Calculated properties

With r2SCAN+rVV10, we obtain for Sr3AlP3 [Cmce] a mean force-constant self-term for Sr of 73 N/m, a mean force-constant self-term for Al of 169 N/m and a mean force-constant self-term for P of 106 N/m.
With r2SCAN+rVV10, we obtain for C10H10Br4MnN2 [C2/c] a mean force-constant self-term for N of 880 N/m, a mean force-constant self-term for H of 233 N/m, a mean force-constant self-term for Mn of 66 N/m, a mean force-constant self-term for C of 814 N/m and a mean force-constant self-term for Br of 46 N/m.
With r2SCAN+rVV10, we obtain for ordered W0.5Mo0.5Se2 [P-3m1] a mean force-constant self-term for W of 374 N/m, a mean force-constant self-term for Mo of 356 N/m and a mean force-constant self-term for Se of 197 N/m.
With r2SCAN, we obtain for D03 TaW3 a mean force-constant self-term for Ta of 313 N/m and a mean force-constant self-term for W of 294 N/m.
Calculations on rubidium hydrosulfide [P2_1/m] with r2SCAN+rVV10 yield a mean force-constant self-term for Rb of 30 N/m, a mean force-constant self-term for H of 139 N/m and a mean force-constant self-term for S of 161 N/m.
With r2SCAN, we obtain for Gd3CuSiS7 [P63] a mean force-constant self-term for Gd of 114 N/m, a mean force-constant self-term for Cu of 111 N/m, a mean force-constant self-term for Si of 310 N/m and a mean force-constant self-term for S of 140 N/m.
With r2SCAN, we obtain for the scandium nickel germanide ScNiGe [Pnma] a mean force-constant self-term for Sc of 113 N/m, a mean force-constant self-term for Ni of 112 N/m and a mean force-constant self-term for Ge of 162 N/m.
With r2SCAN, we obtain for Co23B6 [Fm-3m] a mean force-constant self-term for Co of 177 N/m and a mean force-constant self-term for B of 173 N/m.
Calculations on the cesium gold sulfide CsAuS [Cmcm] with r2SCAN+rVV10 yield a mean force-constant self-term for Cs of 32 N/m, a mean force-constant self-term for Au of 127 N/m and a mean force-constant self-term for S of 134 N/m.
With r2SCAN+U, we obtain for the magnesium tungsten fluoride MgWF6 [R-3] a mean force-constant self-term for Mg of 183 N/m, a mean force-constant self-term for W of 634 N/m and a mean force-constant self-term for F of 129 N/m.
With r2SCAN+rVV10, we obtain for CrS2 [R3m] a mean force-constant self-term for Cr of 290 N/m and a mean force-constant self-term for S of 172 N/m.
With r2SCAN, we obtain for trirutile magnesium antimonate a mean force-constant self-term for Mg of 183 N/m, a mean force-constant self-term for Sb of 578 N/m and a mean force-constant self-term for O of 257 N/m.
Calculations on PKU-5 (Al4B6O15) with r2SCAN yield a mean force-constant self-term for Al of 355 N/m, a mean force-constant self-term for B of 642 N/m and a mean force-constant self-term for O of 417 N/m.
Calculations on the platinum chromium tin oxide PtCrSnO6 [P4_2nm] with r2SCAN yield a mean force-constant self-term for Pt of 681 N/m, a mean force-constant self-term for Cr of 358 N/m, a mean force-constant self-term for Sn of 389 N/m and a mean force-constant self-term for O of 251 N/m.
With r2SCAN+U, we obtain for the bismuth nickel oxide Bi2NiO6 [P4_2/mnm] a mean force-constant self-term for Bi of 411 N/m, a mean force-constant self-term for Ni of 178 N/m and a mean force-constant self-term for O of 183 N/m.
With r2SCAN+rVV10, we obtain for the barium gadolinium sulfide BaGd2S4 [Pnma] a mean force-constant self-term for Ba of 76 N/m, a mean force-constant self-term for Gd of 134 N/m and a mean force-constant self-term for S of 96 N/m.
With r2SCAN, we obtain for the calcium magnesium selenide CaMgSe2 [R-3m] a mean force-constant self-term for Ca of 83 N/m, a mean force-constant self-term for Mg of 54 N/m and a mean force-constant self-term for Se of 89 N/m.
With r2SCAN, we obtain for the strontium platinum ruthenium oxide Sr2PtRuO6 [C2/m] a mean force-constant self-term for Sr of 105 N/m, a mean force-constant self-term for Pt of 429 N/m, a mean force-constant self-term for Ru of 489 N/m and a mean force-constant self-term for O of 195 N/m.
With r2SCAN+rVV10, we obtain for CsRbTeSe [P3m1] a mean force-constant self-term for Cs of 25 N/m, a mean force-constant self-term for Rb of 31 N/m, a mean force-constant self-term for Te of 68 N/m and a mean force-constant self-term for Se of 66 N/m.
Calculations on vacancy-ordered double perovskite rubidium hexachlorotellurate with r2SCAN+rVV10 yield a mean force-constant self-term for Rb of 17 N/m, a mean force-constant self-term for Te of 227 N/m and a mean force-constant self-term for Cl of 54 N/m.
Calculations on the nickel palladium titanium oxide Ni2PdTiO6 [R3] with r2SCAN+U yield a mean force-constant self-term for Ni of 203 N/m, a mean force-constant self-term for Pd of 551 N/m, a mean force-constant self-term for Ti of 269 N/m and a mean force-constant self-term for O of 210 N/m.
Calculations on the barium iron ruthenium oxide Ba4FeRuO8 [Cmmm] with r2SCAN+U yield a mean force-constant self-term for Ba of 113 N/m, a mean force-constant self-term for Fe of 187 N/m, a mean force-constant self-term for Ru of 513 N/m and a mean force-constant self-term for O of 137 N/m.
Calculations on germanium monoxide [Pca2_1] with r2SCAN+rVV10 yield a mean force-constant self-term for Ge of 206 N/m and a mean force-constant self-term for O of 184 N/m.
Calculations on KZr2(AsO4)3 [R-3c] with r2SCAN yield a mean force-constant self-term for K of 33 N/m, a mean force-constant self-term for Zr of 373 N/m, a mean force-constant self-term for As of 818 N/m and a mean force-constant self-term for O of 276 N/m.